DFT results

| formula | symmetry | case | functional | mean surface energy γ [J/m^2] | mean tensile surface stress τ (in-plane average) [N/m] |
|---|---|---|---|---|---|
| PdSn2 | I4_1/acd, #142 | (101) slab, outermost layer Sn, subsurface 2 Sn and, on the other side, outermost layer Pd, subsurface Pd | DFT-r2SCAN | 0.73 | 0.7 |
| OPb2Zr6 | P4/mnc, #128 | (001) slab, outermost layer Zr4O, subsurface Zr2Pb2 and, on the other side, outermost layer Zr2Pb2, subsurface Zr4O | DFT-r2SCAN | 1.35 | 0.8 |
| zinc-blende InSb | F-43m | (311) surface, ending in In over Sb and, on the other side, ending in Sb over In | r2SCAN+rVV10 | 0.64 | 0.4 |
| L12 MnPt3 | - | (110) slab, outermost layer MnPt, subsurface 2 Pt and, on the other side, outermost layer 2 Pt, subsurface MnPt | DFT-r2SCAN | 2.12 | 1.8 |